{"formula": "Ni7PdSi8", "sg": "P-1", "case": "dilute solid solution of boron", "xc": "r²SCAN", "ΔH_sol(B on Si site) [eV]": 1.15, "Si-site substitutional solution enthalpy of B at solute saturation [eV]": 1.18, "volume change per B atom substituting for Si [Å^3]": -6.8}